SnGeSi6 in P-42m (+1.5% uniaxial strain along [110]) was studied in PET-OMat-S (machine-learned potential), where its volume equals 22.6 Å³/atom. Within PBE+D3(BJ), MoReS4 in C2/m is found to have a formation energy of -0.71 eV/atom. FeCoO2 in P2/m (biaxially strained by -1.5% in the (100) plane) was studied in GGA-PBEsol, where its lattice constant a equals 3.168 Å, its lattice constant b equals 2.747 Å, its lattice constant c equals 4.118 Å, its density equals 6.874 g/cm³, its mean distance to the nearest neighbour equals 2.059 Å and its shortest distance from Co to its first shell of neighbours equals 2.059 Å. Within HSE06@PBE, Ga2Al2P3As in Amm2 (under +5.4% shear between [001] and [010]) is found to have a computed band gap of 1.77 eV. Within r²SCAN, K2SbNbO6 in Pmm2 (-3% biaxial strain in the (100) plane) (remark: doubtful) is found to have a hole mass (harmonic mean over directions) of 1.222 m_e. Within DFT-LDA, Ta2Si2CGe3 in Cmm2 (P = 8 GPa) is found to have a volume of 14.5 Å³/atom. Ga2Al4PAs5 in P3m1 was studied in GGA-PBEsol, where its lattice constant a equals 3.977 Å, its lattice constant c equals 19.63 Å, its density equals 4.031 g/cm³, its mean distance to the nearest neighbour equals 2.431 Å, its shortest distance from P to its first shell of neighbours equals 2.381 Å and its longest distance from P to its first shell of neighbours equals 2.411 Å. Within GGA-PBEsol, Ni3Cu3Sn2 in Pm (biaxially strained by -3% in the (001) plane) is found to have a density of states within about 0.2 eV of the Fermi level of 0.494 states/eV per atom.